First-principles data

monoclinic HfO2 (space group P21/c), Lu on Hf's site next to W on Hf's site, charge -1, spin 1, about C1 symmetry
functional: r²SCAN on HSE06 geometries
net unpaired spin on all hafnium atoms combined: 0.08 electrons
net unpaired spin on all lutetium atoms combined: 0.00 electrons
net unpaired spin on all oxygen atoms combined: 0.45 electrons
net unpaired spin on all tungsten atoms combined: 1.46 electrons